At the PBEsol level, the band of the symmetric N-H stretch of NH2 bonded to Hf (3 modes per cell) at the reacting site after the step N-HfCl(NH2)2* + NH3 → N-Hf(NH2)3* + HCl (earlier: HfCl4 binds at N-H and loses Cl as HCl, then NH3 replaces the grafted group's Cl with NH2, releasing HCl (twice)) on β-Si$_{3}$N$_{4}$(0001) with 6.0 NH$_{2}$/nm² and 6.0 NH/nm² (1.5 nm² surface cell) (remark: not checked against measurements; the product may have lower forms) shows an IR band intensity per simulation cell (electric field along the surface normal) of 0.3 km/mol.